First-principles data

* orthorhombic C3 Ge1 Si4 in Pmm2, +2% isotropic strain within the (001) plane: DFT-r2SCAN (remark: doubtful: the k-mesh, or the interpolation on it, may be too coarse) distance from germanium to the furthest atom in its first coordination sphere 2.316 Å
* tetragonal Ba1 Pd1 Si1 Zn2 in I4mm, sheared by +1.5% between the [110] and [001] axes: DFT-r2SCAN mean NN distance 2.688 Å, minimum distance from Zn to its nearest neighbors 2.551 Å, distance from zinc to the furthest atom in its first coordination sphere 2.673 Å
* ScNbO4 in C2/m, +1.6% biaxial strain in the (001) plane: DFT-HSE06 distance from niobium to the furthest atom in its first coordination sphere 2.283 Å, strain along the (001) plane normal -0.938 %
* monoclinic Ag1 Mg1 Si2 Sr1 Zn1 in Cm: HISS density of states within about 0.4 eV of the Fermi energy 0.273 states/eV per atom
* W4Si3Ge5 in Imm2: DFT-r2SCAN crystallographic density Dx 11.34 g/cc, mean NN distance 2.624 Å, unit-cell parameter a 4.643 Å, b-axis lattice constant 9.287 Å, unit cell dimension c 8.036 Å, average distance from Si to its 10 nearest neighbors 2.675 Å
* cubic titanium phosphide (TiP) in Fm-3m, in the unit cell of AlP: PBEsol+DMFT largest lasting magnetic moment of any d shell in the paramagnetic regime 0.140 μB, max. d-shell μ_inst 1.606 μB, quasiparticle mass renormalization 1.197
* tetragonal Ag2 Si1 Sn1 in P4/mmm: DFT-r2SCAN (remark: doubtful) mean Fermi velocity ⟨vF⟩ 11.62 10⁵ m/s
* hexagonal Ca1 Ga1 Zn1 in P6_3/mmc: HSEsol softest optical mode frequency at q = 0 (negative if unstable) 23.91 cm^-1
* YMoN3 in Ama2: DFT-r2SCAN formation energy per atom -1.09 eV/atom
* LaScTa2O8 in C2, on the lattice of LaLuTa2O8: DFT-HSE06 theoretical lowest direct bandgap 5.414 eV
* trigonal Bi1 Cd1 F6 Rb1 in P312: r2SCAN0 theoretical electronic band gap 7.02 eV
* rhombohedral Al5 As4 In2 P3 in R3m: HSE12 theoretical electronic band gap 1.80 eV
* K2NiF4-type Ba2ZrO4: DFT-r2SCAN softest optical mode frequency at q = 0 (negative if unstable) 82.79 cm^-1, average κL at 300 K 4.014 W m⁻¹ K⁻¹, 300 K lattice thermal conductivity (LTC) transverse to the c axis 4.314 W m⁻¹ K⁻¹, κL,c(300 K) 3.415 W m⁻¹ K⁻¹, directionally averaged lattice thermal conductivity at 300 K without isotope scattering 4.031 W m⁻¹ K⁻¹
* monoclinic zirconium ditelluride (ZrTe2) in C2/m: DFT-r2SCAN density of states within about 0.2 eV of the Fermi energy 0.130 states/eV per atom, Hill-averaged shear modulus GH 25.52 GPa, VRH Young's modulus 61.29 GPa, ν (Hill average) 0.201, vL (polycrystal) 3.371 km/s, transverse wave speed cT in a polycrystalline solid 2.062 km/s
* monoclinic niobium diphosphide (NbP2) in C2/m: AM05 average volume per atom 15.5 Å3/atom
* LaNaOS in P4/nmm: BEEF-vdW formation energy per atom -2.40 eV/atom